Simulation summary

Co6RhPt (P-6m2) by DFT-r2SCAN → V_zz at the Pt nucleus 0.58 ×10²¹ V/m², platinum electric field gradient (EFG) asymmetry parameter 0.00